DFT results

crystal, space group, system, method, lower local-mode energy ħω_⊥ of argon transverse to the path (frozen host) [meV], "ħω of Ar (stiffer of two modes perpendicular to the path, fixed host) [meV]"
RhAl (rhodium aluminide), Pm-3m, "Ar interstitial migration, rate-limiting transition state for 3D diffusion, Ar with 4 Al and 2 Rh neighbors", DFT (r2SCAN), 38, 54